Ba2SnOS3 in Immm was studied in PBEsol (remark: doubtful), where its mh* (harmonic average over directions) equals 0.680 m0.

WV4 in R-3m, rhombohedral was studied in r²SCAN, where its product of resistivity and electron mean free path along the c direction equals 5.848 10⁻¹⁶ Ω m².

Within r²SCAN, IrTi in Pm-3m, cubic (remark: doubtful) is found to have a ⟨vF⟩ of 3.016 10⁵ m/s.

Ru3Ir in Pmmm, orthorhombic was studied in r²SCAN+SOC, where its atomic volume equals 13.7 Å3/atom.

Mg2SrP2 in P-3m1, trigonal was studied in PET-OMat-S+D3(BJ) (machine-learned potential), where its atomic volume equals 22.5 Å3/atom.

Within LDA, AgZrSi in P-6m2, hexagonal is found to have an atomic volume of 16.8 Å3/atom.

TiPtSi in F-43m (-0.5% biaxial strain in the (001) plane) was studied in AM05, where its strain energy equals 0.654 meV/atom and its mean biaxial stress (tension positive) equals -1.098 GPa.

Within PBEsol, Zn5Cd2S7 in R3m, rhombohedral is found to have a calculated VBM–CBM gap of 1.42 eV.